First-principles data

Q: What does DFT-HSE06 give for Fe5Mn3Nb8 [Pm-3m, No. 221] (remark: doubtful: it includes the strain energy of another functional's geometry)?
A: The mixing enthalpy with respect to Pm-3m NbMn and Pm-3m NbFe is -19.54 meV/atom.